{"compound": "fluorinated (10-10) facet of wurtzite-phase ZnO carrying 11.9 F per square nanometre", "system": "ligand transfer F* + AlCl3 → Cl* + AlFCl2, which hands Cl to a top Zn atom (originally bonded to 4 F and 1 O), surface unit cell of 1.34 nm²", "method": "r2SCAN+rVV10", "remark": "not checked against measurements; a ligand has nearly transferred in the adsorbed state; the surface is metastable, as it has a lower form", "adsorption energy of the reactant in the initial state, negative when bound [eV]": -2.24}
{"compound": "the reaction IrCl(CO)3* + Zn(C2H5)* → Zn(C2H5)Cl* + Ir(CO)3* on Ir(111)", "method": "r2SCAN+rVV10//rev-vdW-DF2", "remark": "the same calculation in rev-vdW-DF2 missed its lab check; no saddle, and the path may rise further", "forward barrier on the proposed reaction coordinate, measured from the reactants adsorbed apart from each other [eV]": 0.16}